amorphous-phase InGaZnO4, O atom (bonded to 2 In and 1 Ga; to 2 In, 1 Ga and 1 Zn without the defect; 1.95 Å from the defect) at an O vacancy (charge +2; the missing O was bonded to 1 In, 1 Ga and 1 Zn; nearest metals In at 2.1 Å, Zn at 2.2 Å, Ga at 2.4 Å, Zn at 2.9 Å and Zn at 3.0 Å) by DFT-r2SCAN (remark: such values missed their lab check; a learned potential made the glass) => ¹⁷O quadrupole coupling constant (C_Q) 6.12 MHz, quadrupole asymmetry parameter η 0.09